## RuNiMg2Ge2 (Ibam)
r²SCAN results
interband ε2 (3 eV): 9.4
interband ε2 (5 eV): 8.5

## RuAcPN (P4/nmm)
r²SCAN results
interband ε2 (0.5 eV): 0.55
interband ε2 (0.75 eV): 0.61
interband ε2 (1 eV): 0.81
interband ε2 (1.25 eV): 3.1
interband ε2 (1.5 eV): 3.7
interband ε2 (2 eV): 5.7

## SnAuNb3 (P2_1/m)
r²SCAN results
interband ε2 (0.5 eV): 64
interband ε2 (0.75 eV): 59
interband ε2 (1 eV): 46
interband ε2 (1.25 eV): 37
interband ε2 (1.5 eV): 33
interband ε2 (2 eV): 25

## Ga16Ru7Sc6 (Fm-3m)
r²SCAN results
interband ε2 (3 eV): 9.3
interband ε2 (5 eV): 9.8